Within r2SCAN on a learned potential's geometries, one oxygen atom introduced into the amorphous Ta4N structure (average over simulation cells) (remark: a learned potential made the glass; too high, as those sites weren't relaxed in DFT) is found to have a median energy of its other sites above the most stable of 1.55 eV.

one nitrogen atom introduced into the amorphous Ta36Si14N50 structure (average over simulation cells) was studied in r2SCAN on a learned potential's geometries (remark: a learned potential made the glass; too high, as those sites weren't relaxed in DFT), where its median energy of its other sites above the most stable equals 3.56 eV.

one hydrogen atom introduced into the amorphous TiN structure (average over simulation cells) was studied in r2SCAN on a learned potential's geometries (remark: a learned potential made the glass; too high, as those sites weren't relaxed in DFT), where its median energy of its other sites above the most stable equals 1.85 eV.